{"compound": "H_i near the SiO2/4H-SiC(1-100) interface", "system": "on the a-SiO2 side, 1.8 Å from interface 2, bonds to O: 1 at charge +1, 1 at charge -1", "method": "HISS", "remark": "one site in one model; involves a charge that breaks a bond of the interface's own; the H stays a proton, with its electrons on the stack's own atoms; the same calculation in HSE06 missed its lab check", "disproportionation energy U_eff for 2 D^q → D^(q+1) + D^(q−1), q = 0 [eV]": 0.85}